Simulation summary

We ran DFT-r2SCAN on Pt4SrB4 in I4/m and found that its shear modulus is 35.6 GPa, its Young's modulus is 100 GPa, its Poisson ratio is 0.41, its density is 12.2 g/cm³, its hydrostatic bulk modulus is 180 GPa and its universal anisotropy index is 1.1. When CuSrP in P63/mmc is calculated with DFT-r2SCAN, the shear modulus is 52.0 GPa, the Young's modulus is 126 GPa, the Poisson ratio is 0.21, the density is 4.87 g/cm³, the hydrostatic bulk modulus is 71.2 GPa and the universal anisotropy index is 0.24. We ran DFT-r2SCAN on Zn5Rh6Cr in Cmmm and found that its shear modulus is 84.2 GPa, its Young's modulus is 221 GPa, its Poisson ratio is 0.31, its density is 10.4 g/cm³, its hydrostatic bulk modulus is 198 GPa and its universal anisotropy index is 0.78. We ran DFT-r2SCAN on AgCu4Sr in Cmmm and found that its shear modulus is 33.1 GPa, its Young's modulus is 88.1 GPa, its Poisson ratio is 0.33, its density is 7.41 g/cm³, its hydrostatic bulk modulus is 86.4 GPa and its universal anisotropy index is 0.49. We ran DFT-r2SCAN on NiCuS2 in Cmc21 and found that its shear modulus is 23.2 GPa, its Young's modulus is 64.0 GPa, its Poisson ratio is 0.38, its density is 4.73 g/cm³, its hydrostatic bulk modulus is 87.7 GPa and its universal anisotropy index is 5.8. We ran DFT-r2SCAN on AlTaPd2 in P4/mmm and found that its shear modulus is 77.9 GPa, its Young's modulus is 207 GPa, its Poisson ratio is 0.33, its density is 11.6 g/cm³, its hydrostatic bulk modulus is 199 GPa and its universal anisotropy index is 0.79. We ran DFT-r2SCAN on ErCr2Si2 in I4/mmm and found that its shear modulus is 69.9 GPa, its Young's modulus is 171 GPa, its Poisson ratio is 0.23, its density is 6.55 g/cm³, its hydrostatic bulk modulus is 104 GPa and its universal anisotropy index is 0.54. When Ga4Cu3CoY2 in P-4m2 is calculated with DFT-r2SCAN, the shear modulus is 50.4 GPa, the Young's modulus is 130 GPa, the Poisson ratio is 0.29, the density is 7.03 g/cm³, the hydrostatic bulk modulus is 104 GPa and the universal anisotropy index is 0.23.